DFT results

With BLYP, we obtain for Y4ZnSi3 [P4/mmm] (keeping the Y4ZnGa3 lattice) a density of states within about 0.2 eV of the Fermi level of 0.876 states/eV per atom.
With optB88-vdW, we obtain for rock-salt indium nitride (-2.4% equibiaxial strain in (110), other strain components zero) a density of states within about 0.2 eV of the Fermi level of 0.028 states/eV per atom, an energy relative to the unstrained cell of 19.24 meV/atom and a mean in-plane stress, positive in tension of -10.31 GPa.